rutile TiO2 [P42/mnm], Al on Ti's site next to Ga on Ti's site, charge -2 / r2SCAN / Bader charge of Ti (mean over 2 atoms 4.4 Å from the defect's centre): 2.35 e